First-principles data

Within SevenNet-0 (machine-learned potential), a Se atom occupying an O lattice site (SeO) (5-fold site) in tetragonal Sr<sub>3</sub>SiO<sub>5</sub> (space group P4/ncc, tetragonal) (1 out of 20) is found to have a substitution energy E<sub>sub</sub> of 2.9 eV.

Within PBEsol, a tetragonal CoTi<sub>2</sub>(101) slab (space group I4/mmm, tetragonal) (11.3 Å thick) is found to have a total magnetic moment per atom of 0.0 μB per atom.

A Ti atom occupying a Mo lattice site (Ti<sub>Mo</sub>) (site 2 of 3) in tetragonal Mo<sub>6</sub>VNb (space group P4/mmm, tetragonal) (1 out of 24) was studied in PBEsol, where its electronic DOS in a window of about ±0.4 eV centered on the Fermi energy equals 0.592 states/eV per atom.

tetragonal Al<sub>2</sub>Zn<sub>4</sub>Ca (space group I4/mmm, tetragonal) was studied in optB86b-vdW, where its electronic DOS in a window of about ±0.2 eV centered on the Fermi energy equals 0.417 states/eV per atom.

Within r2SCAN, a neutral Y-site vacancy (VY) (site 1 of 3) in monoclinic ScY<sub>5</sub>Sb<sub>6</sub> (space group C2/m, monoclinic) (36-atom simulation cell) is found to have an electronic DOS in a window of about ±0.4 eV centered on the Fermi energy of 0.251 states/eV per atom.

A P atom occupying a C lattice site (PC) in hexagonal Nb<sub>2</sub>CN (space group P6<sub>3</sub>/mmc, hexagonal) (1 out of 8) was studied in PET-OMAD-S (machine-learned potential), where its substitution energy E<sub>sub</sub> equals -0.1 eV.

A neutral Ti-on-Nb antisite (TiNb) in tetragonal NbTi<sub>2</sub>HfN<sub>4</sub> (space group P4mm, tetragonal) (32-atom simulation cell) was studied in PBEsol, where its electronic DOS in a window of about ±0.4 eV centered on the Fermi energy equals 0.415 states/eV per atom.

Within r2SCAN+D3(BJ), a neutral Pt-on-S antisite (PtS) (site 3 of 6) in trigonal Pt<sub>3</sub>Nb<sub>2</sub>S<sub>6</sub>Se<sub>4</sub> (space group P3m1, trigonal) (45-atom simulation cell) is found to have a mean radial shift ⟨Δr⟩ of the defect's first neighbours (negative if inward) of -0.091 Å and a largest atomic shift in the host crystal of 0.245 Å.